α-Al2O3 (R-3c, no. 167), Va(Al)–H(i), spin-1 center in the 0 charge state, symmetry close to C1 / PBEsol on HSE06 geometries (remark: the ground state is unsure) / total spin-up minus spin-down population of the Al atoms: -0.01 electrons / total spin-up minus spin-down population of the H atoms: 0.00 electrons / total spin-up minus spin-down population of the O atoms: 2.01 electrons